DFT results

tetragonal hafnium copper silicide HfCuSi₂ (100) surface in P4/nmm, 5.5 Å thick film
functional: HSE
electronic density of states near the Fermi level (within about 0.2 eV): 0.381 states/eV per atom

Co2Pt2NiAl, (110) film, about 8 Å thick, with Cu for the outermost Al
functional: GGA-PBEsol
electronic density of states near the Fermi level (within about 0.2 eV): 1.254 states/eV per atom
spin polarisation near the Fermi level: -50.27 %
largest on-site spin moment: 2.013 μB

mu-Ni₇Nb₆ (101̄1) surface, 4.1 Å thick film
functional: HISS
electronic density of states near the Fermi level (within about 0.2 eV): 0.757 states/eV per atom

trigonal intermetallic Ir₂CoAl in P3m1
functional: r²SCAN
electronic density of states near the Fermi level (within about 0.2 eV): 0.621 states/eV per atom
average electron speed at the Fermi level: 3.903 10⁵ m/s
spin polarisation near the Fermi level: -13.07 %
largest on-site spin moment: 1.889 μB

tetragonal intermetallic IrRh₂Al₃ in P4/mmm
functional: OFR2
electronic density of states near the Fermi level (within about 0.2 eV): 0.281 states/eV per atom

tetragonal intermetallic SrSc₄Ni₅ (110) surface in P4/mmm, 4.5 Å thick film
functional: r2SCAN+rVV10
electronic density of states near the Fermi level (within about 0.2 eV): 0.767 states/eV per atom

tetragonal intermetallic FeIr₂Rh (100) surface in I4/mmm, 3.8 Å thick film
functional: DFT-LDA
electronic density of states near the Fermi level (within about 0.2 eV): 1.582 states/eV per atom
spin polarisation near the Fermi level: -5.06 %
largest on-site spin moment: 2.907 μB

orthorhombic intermetallic Co₆Ni₃Cu in Amm2
functional: HSE
electronic density of states near the Fermi level (within about 0.2 eV): 0.229 states/eV per atom
spin polarisation near the Fermi level: -7.74 %
largest on-site spin moment: 2.157 μB

Mg2Rh, (110) film, about 11 Å thick, with In for the outermost Mg
functional: GGA-PBEsol
electronic density of states near the Fermi level (within about 0.2 eV): 0.508 states/eV per atom

WMo2ReSe8 in Pm, sheet, 3 layers
functional: r2SCAN+D3(BJ)
electronic density of states near the Fermi level (within about 0.2 eV): 0.426 states/eV per atom

Mo5Al3 in I4/mcm, (001) surface, 4.4 Å film
functional: HSE
electronic density of states near the Fermi level (within about 0.2 eV): 0.534 states/eV per atom

cubic intermetallic LaYRuCu (110) surface in F4̄3m, 12.2 Å thick film
functional: r²SCAN
electronic density of states near the Fermi level (within about 0.2 eV): 0.595 states/eV per atom

intermetallic Sc₂ZnGa, thin film exposing the (110) face, ≈9 Å thick, Ga → Au substitution at the outermost Ga sites
functional: GAM
electronic density of states near the Fermi level (within about 0.2 eV): 0.841 states/eV per atom

rhombohedral scandium indium sulfide Sc₂In₂S (112̄0) surface in R3̄m, 3.5 Å thick film
functional: r²SCAN
electronic density of states near the Fermi level (within about 0.2 eV): 1.134 states/eV per atom

RhNiP in P4/nmm, (100) surface, 6.9 Å film
functional: r²SCAN
electronic density of states near the Fermi level (within about 0.2 eV): 0.459 states/eV per atom

tetragonal intermetallic MoRuAl (110) surface in I4mm, 10.4 Å thick film
functional: HSE12s
electronic density of states near the Fermi level (within about 0.2 eV): 0.447 states/eV per atom

MgTaNi2 in P4/mmm, (110) surface, 8.7 Å film
functional: r2SCAN+rVV10
electronic density of states near the Fermi level (within about 0.2 eV): 0.542 states/eV per atom

scandium nickel aluminum silicide Sc₃NiAl₃Si₂, thin film exposing the (101̄0) face, ~11 Å thick, indexed on the ordered crystal's axes, outermost Sc replaced by Y
functional: DFT-LDA
electronic density of states near the Fermi level (within about 0.2 eV): 0.331 states/eV per atom

rhombohedral TiTe₂ (titanium ditelluride) in R3̄m, two-dimensional crystal, 2-layer
functional: r²SCAN
electronic density of states near the Fermi level (within about 0.2 eV): 0.406 states/eV per atom

hexagonal intermetallic Mn₅Ir (101̄0) surface in P6̄2m, 7.6 Å thick film
functional: GGA-PBEsol
electronic density of states near the Fermi level (within about 0.2 eV): 1.341 states/eV per atom

IrRhZnSn, (110) film, about 9 Å thick, with Co for the outermost Ir
functional: v2-sregTM
electronic density of states near the Fermi level (within about 0.2 eV): 0.400 states/eV per atom
spin polarisation near the Fermi level: -21.72 %
largest on-site spin moment: 1.311 μB

Y3Sb2Te in P-3m1
functional: GGA-PBEsol
electronic density of states near the Fermi level (within about 0.2 eV): 0.306 states/eV per atom
polycrystalline shear modulus in the Voigt-Reuss-Hill approximation: 38.20 GPa
isotropic Young's modulus in the Voigt–Reuss–Hill (VRH) scheme: 95.94 GPa
C11: 114.4 GPa
C12: 33.46 GPa
C13: 49.44 GPa

monoclinic intermetallic Mg₂GaAl₂ (001) surface in P2/m, 6.9 Å thick film
functional: HSE
electronic density of states near the Fermi level (within about 0.2 eV): 0.239 states/eV per atom

trigonal intermetallic Mg₂Sc₃Pd₄ (0001) surface in P3̄m1, 8.7 Å thick film
functional: GGA-PBEsol
electronic density of states near the Fermi level (within about 0.2 eV): 0.708 states/eV per atom